Calculated properties

## sodium indium cobalt oxide (Na3In2CoO6) in C2/m, monoclinic
DFT-LDA results
energy of mixing from NaCoO2 and NaInO2 in the R-3m structure: 52.03 meV/atom

## sodium indium cobalt oxide (Na3InCo2O6) in C2/m, monoclinic
HSE03 results
remark: doubtful: it includes the strain energy of another functional's geometry
energy of mixing from NaCoO2 and NaInO2 in the R-3m structure: 63.01 meV/atom